bare Rh(111) surface, Cl atom (in Cl3Ti; bonded to Ti) of the adsorbed product of the step TiCl4 → TiCl3* + Cl*, coverage 1.01 × 10¹⁴ cm⁻² by r²SCAN ΔSCF on r²SCAN+rVV10 geometries (remark: its lab check passed, but had no case like this; the product may have lower forms) → core-level Cl 2p3/2 binding energy (from the Fermi level, calibrated to one measured line) 197.99 eV
H interstitial in amorphous In-Ga-Zn-O (In:Ga:Zn = 3:2:1), mean across samples by HISS (remark: a learned potential made the glass; the activation energy is too high, to judge by measurements) → long-range migration barrier from the deepest site (charge +1) 1.39 eV
methylated amorphous SiO₂ with 2.8 × 10¹⁴ Si-CH₃/cm² and 1.4 × 10¹⁴ OH/cm² (SiOCH model), reaction O-H* + WCl5 → O-WCl4* + HCl, 1.45 nm² supercell by r²SCAN+rVV10 (remark: one patch of a glass that a learned potential made; the slab may have a lower form) → length of the new W-O bond in the product 1.81 Å
antiparallel PtSe₂-on-ZrS₂ bilayer along the AbC AcB → AbC BaC sliding path, registry given bottom first, anions in caps, strained to a shared lattice constant a by r²SCAN+rVV10 (remark: not checked against measurements) → lattice constant 3.682 Å, biaxial strain of the ZrS2 layer 0.15 %, biaxial strain of the PtSe2 layer -0.14 %, change in the electrostatic potential step (vacuum above minus below) -94.0 mV, switchable 2D polarization (half the magnitude of the change in the vertical dipole per area) 0.416 pC/m, interlayer binding energy (in AbC AcB stacking) 17.85 meV/Å²
am-InGaZnO₄, O atom (bonded to 1 In, 1 Ga and 2 Zn; 3.53 Å from the defect) at interstitial H (charge -1; as H on metal; nearest metals Ga at 1.6 Å, Zn at 2.9 Å, Ga at 3.2 Å, In at 3.2 Å and Ga at 3.3 Å) by r2SCAN (remark: such values missed their lab check; a learned potential made the glass; usually not the lowest form at this charge) → quadrupole coupling C_Q of ¹⁷O -3.53 MHz, field-gradient asymmetry η 0.48
CH₃C(CH₂)O(a) → CH₃CO(a) + CH₂(a) on the copper (111) surface by rev-vdW-DF2 (remark: this method missed its lab check) → activation barrier from the adsorbed reactant 1.59 eV
bare Ta(110), ordered monolayer of the carboxylic acid C19H38O2 (R-COOH → RCOO* + ½ H2, R = octadecyl), 5.21 molecules per nm², 2 per cell by r²SCAN+rVV10 on rev-vdW-DF2 geometries (remark: not checked against measurements) → work function of the uncoated surface 5.02 eV
cubic germanium (Ge) (Fd3̄m, #227), primary knock-on germanium atom, struck atom bonded to 4 Ge, 13.1 eV transferred, single event, 144 atoms per cell, 0 K, initial momentum along [-1 -0.48 0.9], 16° off the direction to a bonded atom, Ge lying 2.4 Å downrange at a lateral offset of 0.7 Å by HSE06 on r²SCAN geometries (remark: not checked against measurements) → energy stored in the relaxed damage 6.38 eV
cleavage by aqueous H₃PO₄ of the Si–N bond of Si(OH)₂-NH in cyclic Si(OH)₂NH(SiH₂NH), a cluster model for silicon nitride, 3 additional explicit water molecules, 1 M etchant, associative mechanism by r²SCAN-D4/SMD//B3LYP-D4 (remark: this method missed its lab check) → Gibbs energy of the reactant complex relative to the separated reactants (25 °C) -6.1 kJ/mol, Gibbs energy of the intermediate relative to the separated reactants (adduct, 25 °C) -58.1 kJ/mol, Gibbs energy of the second transition state relative to the separated reactants (Si-N breaks, 25 °C) -55.8 kJ/mol, Gibbs energy of the product complex relative to the separated reactants (25 °C) -126.4 kJ/mol
hexafluorobutadiene adsorbed on Si(100)-(2×1), with one Cl on each dimer atom, molecularly adsorbed at 0.85 per nm² by ωB97M-V//r²SCAN+rVV10 (remark: not checked against measurements) → adsorption energy (negative if bound) -0.33 eV
pristine NiAl (110) facet, C atom (bonded to 2 H and O, and to Ni of the surface) of intact adsorbed HCHO, coverage 1.08 × 10¹⁴ cm⁻² by PBEsol ΔSCF on r²SCAN+rVV10 geometries (remark: its lab check passed, but had no case like this) → core-level C 1s binding energy (from the Fermi level, calibrated to one measured line) 284.53 eV
AbC AcB-stacked antiparallel bilayer PtSe₂, anion sites in capitals, lowest plane first, at a biaxial strain of +2% by rev-vdW-DF2 with spin-orbit coupling (remark: not checked against measurements) → mean electrostatic potential at the upper layer's atoms minus the lower's 74.8 mV